First-principles data

| formula | system | method | remark | result |
|---|---|---|---|---|
| a Si dangling bond (backed by two O and one Si) with As in place of the Si near the interface of SiO2 on Si(110) | 1.4 Å into the amorphous SiO2 from interface 1 | hybrid DFT (HSE06) | one site in one model | total spin magnetisation in charge state 0 0.00 μB; distance from the As atom to its nearest bonded neighbor, O, in the 0 charge state 1.766 angstrom; IAO atomic charge of As for the defect in charge state 0 0.94 e |
| Si vacancy near the SiO₂-covered polar faces of 4H-SiC | 0.7 Å into the 4H-SiC from interface 1, the Si face, (0001), of 4H-SiC against SiO2, at a site bonded to 3 C + 1 O | hybrid DFT (HSE06) | one site in one model | total spin magnetisation in charge state -3 1 μB; shortest C-C distance across the vacancy in charge state -3 3.28 angstrom; max. Hirshfeld spin per atom (C, q = -3) 0.55 μB |
| an O vacancy near the interface of amorphous SiO2 on amorphous InGaZnO4 | 4.3 Å into the amorphous InGaZnO4 from interface 2, at a site bonded to 4 Zn | hybrid DFT (HSE06) | one site in one model | total spin magnetisation in charge state +1 1 μB; shortest Zn-Zn distance across the vacancy in charge state +1 2.93 angstrom; max. Hirshfeld spin per atom (Zn, q = +1) 0.20 μB |
| an O vacancy with added N near the interface of amorphous Al2O3 on amorphous InGaZnO4 | 1.4 Å into the amorphous Al2O3 from interface 2 | hybrid DFT (HSE06) | one site in one model | total spin magnetisation in charge state +3 0.00 μB; distance from the N atom to its nearest bonded neighbor, O, in the +3 charge state 1.432 angstrom; IAO atomic charge of N for the defect in charge state +3 -0.20 e |